Calculations on the Nb-Ni-Zn compound Nb2Ni2Zn3 (C2/m, No. 12) with r²SCAN yield a volume of 14 Å³ per atom.

With PET-OMAD-S (machine-learned potential), we obtain for In2Al2PSb3 (P4mm) a volume of 24 Å³ per atom.